Within r²SCAN+rVV10, benzoic acid adsorbed on a-SiO2 with an OH site density of 4.1 sites/nm² (1.45 nm² cell) (remark: one patch of a glass that a learned potential made; the slab has a lower form) is found to have an adsorption-induced change in cell dipole moment, positive with the positive end outward of -0.12 e Å, a ΔE_ZPE of adsorption of 0.08 eV and a harmonic-limit adsorption entropy at 250 °C, 1 bar of -213 J/(mol K).
HfI4 adsorbed on β-Si3N4(0001) with 6.0 OH and 6.0 NH per nm² (1.50 nm² cell) was studied in r²SCAN+rVV10 (remark: includes a surface proton's move; the slab has a lower form), where its adsorption-induced change in cell dipole moment, positive with the positive end outward equals -0.08 e Å, its ΔE_ZPE of adsorption equals 0.04 eV and its harmonic-limit adsorption entropy at 250 °C, 1 bar equals -203 J/(mol K).
Within r²SCAN+rVV10, 1-octanethiol adsorbed on bare W(110) (1.48 nm² cell) is found to have an adsorption-induced change in cell dipole moment, positive with the positive end outward of 0.95 e Å, a change in work function upon adsorption of -1.15 eV, a ΔE_ZPE of adsorption of -0.03 eV and a harmonic-limit adsorption entropy at 250 °C, 1 bar of -232 J/(mol K).
Within r²SCAN+rVV10, H2O adsorbed on a full inhibitor layer of acetic acid (bound by AcOH → C2H3O2* + ½ H2; 6.7 per nm²) on Cu(111) (clean surface) (1.48 nm² cell) (remark: includes a rearrangement of the surface) is found to have an adsorption-induced change in cell dipole moment, positive with the positive end outward of 0.07 e Å, a change in work function upon adsorption of -0.08 eV, a ΔE_ZPE of adsorption of 0.13 eV and a harmonic-limit adsorption entropy at 250 °C, 1 bar of -162 J/(mol K).
Bis(dimethylamino)dimethylsilane adsorbed on disordered RuO2 on Ru(0001) with an OH density of 3.8 nm⁻² (ruthenium native-oxide model) (1.57 nm² cell) was studied in r²SCAN+rVV10 (remark: includes a change of the surface's moments; includes a rearrangement of the surface; one patch of a glass that a learned potential made), where its adsorption-induced change in cell dipole moment, positive with the positive end outward equals 0.93 e Å, its change in work function upon adsorption equals -1.06 eV, its ΔE_ZPE of adsorption equals 0.12 eV and its harmonic-limit adsorption entropy at 250 °C, 1 bar equals -232 J/(mol K).
Tetraisopropoxohafnium adsorbed on a-TiO2 with an OH site density of 4.1 sites/nm² (1.46 nm² cell) was studied in r²SCAN+rVV10 (remark: one patch of a glass that a learned potential made), where its adsorption-induced change in cell dipole moment, positive with the positive end outward equals 0.74 e Å, its ΔE_ZPE of adsorption equals 0.14 eV and its harmonic-limit adsorption entropy at 250 °C, 1 bar equals -299 J/(mol K).
Within r²SCAN+rVV10, (cyclopentadienyl)tris(dimethylamido)zirconium adsorbed on a-HfO2 with an OH site density of 6.7 sites/nm² (1.19 nm² cell) (remark: includes a rearrangement of the surface; one patch of a glass that a learned potential made) is found to have an adsorption-induced change in cell dipole moment, positive with the positive end outward of 0.06 e Å, a ΔE_ZPE of adsorption of 0.14 eV and a harmonic-limit adsorption entropy at 250 °C, 1 bar of -277 J/(mol K).
Within r²SCAN+rVV10, Mo(C6H6)2 adsorbed on amorphous Al2O3 with 7.2 OH per nm² (1.11 nm² cell) (remark: one patch of a glass that a learned potential made; the slab has a lower form) is found to have an adsorption-induced change in cell dipole moment, positive with the positive end outward of 0.18 e Å, a ΔE_ZPE of adsorption of 0.04 eV and a harmonic-limit adsorption entropy at 250 °C, 1 bar of -163 J/(mol K).